Formula  Symmetry  Case  Theory  Result
Sn4O7  P42/m  gap: G0W0, wavelength: 589, thickness: 500  r2SCAN with independent particles and G0W0's gap  linear absorption coefficient at a wavelength of 589 nm 0.00 per μm; maximum theoretical power conversion efficiency (PCE) of a solar absorber layer 500 nm thick 4.6 %; IPA optical dielectric constant 4.46
Ti2O3  Pbcn  -  r2SCAN+U with independent particles and r2SCAN+U's gap  linear absorption coefficient at a wavelength of 589 nm 11.53 per μm